Formula, Space group, Functional, Theoretical E_gap [eV]
orthorhombic Bi3PtO7, C2221, HSE06 hybrid DFT, 0.0